TiSnS2Se2 (Cm, monoclinic); PBEsol+DMFT; largest long-lived d-shell local moment in the paramagnetic state: 0.036 μ_B; maximum equal-time d-shell moment: 1.437 μ_B; mass enhancement factor: 1.023